First-principles data

According to Boltzmann transport at a constant relaxation time (r²SCAN's bands fitted to HSE06's, with spin-orbit coupling), Bi4Te3S3 (R3m) (temperature: 600, bands: hse06, doping: 20) has a Seebeck coefficient at 600 K and an electron concentration of 10²⁰ cm⁻³ in the constant relaxation time approximation of -80 μV K⁻¹, an electron conductivity effective mass m*_c (n = 10²⁰ cm⁻³, T = 600 K) of 0.60 mₑ, an n-type Fermi surface complexity factor N_v*K* at 10²⁰ cm⁻³ and 600 K of 0.4, a maximum n-type power factor at 600 K (τ = 10 fs) of 2.9 μW/(cm K²), a maximum n-type power factor along the best axis at 600 K (τ = 10 fs) of 4.7 μW/(cm K²) and an n-type power factor anisotropy at 600 K (best-axis peak over worst-axis value at the same doping) of 47.9. According to Boltzmann transport at a constant relaxation time (r²SCAN's bands fitted to HSE06's, with spin-orbit coupling), ThOTe (P4/nmm) (temperature: 600, bands: hse06, doping: 20) has a Seebeck coefficient at 600 K and an electron concentration of 10²⁰ cm⁻³ in the constant relaxation time approximation of -112 μV K⁻¹, an electron conductivity effective mass m*_c (n = 10²⁰ cm⁻³, T = 600 K) of 0.41 mₑ, an n-type Fermi surface complexity factor N_v*K* at 10²⁰ cm⁻³ and 600 K of 1.1, a maximum n-type power factor at 600 K (τ = 10 fs) of 8.8 μW/(cm K²), a maximum n-type power factor along the best axis at 600 K (τ = 10 fs) of 11.7 μW/(cm K²) and an n-type power factor anisotropy at 600 K (best-axis peak over worst-axis value at the same doping) of 3.9.